First-principles data

Q: What does r²SCAN give for CaAuIn4 (Pmma)?
A: The magnitude of the Au quadrupole coupling constant is 279 MHz and the max. NQR freq. (Au) is 150 MHz.